Computed values

## trigonal InGaNAs (11-20) (P3m1), 7.1 Å film
LDA results
surface energy per unit area: 0.0 J m-2

## rhombohedral Cd2SeTe (11-20) (R3m), 4.5 Å film
optB88-vdW results
remark: doubtful: it includes the strain energy of another functional's geometry
surface energy per unit area: 0.4 J m-2